{"formula": "VOF2", "sg": "P21/c", "case": "N substituting for O, 1 in 8", "xc": "hybrid DFT (HSE06)", "calculated occupied-unoccupied gap [eV]": 3.146, "total spin magnetic moment of the cell [μ_B]": 7, "maximum local spin moment [μ_B]": 0.812}
{"formula": "Cd2STe", "sg": "Cm, monoclinic", "case": "neutral S antisite on the Te site (site 1 of 2), supercell of 32 atoms", "xc": "DFT-LDA", "calculated occupied-unoccupied gap [eV]": 0.179, "calculated max. energy gap near EF [eV]": 0.208}
{"formula": "In4Ga3As7", "sg": "Cm", "case": "Al substituting for In (site 3 of 4), 1 in 12", "xc": "DFT (PBEsol)", "calculated occupied-unoccupied gap [eV]": 0.000}
{"formula": "HfTeH2", "sg": "R3m, rhombohedral", "xc": "DFT-LDA", "calculated occupied-unoccupied gap [eV]": 0.154}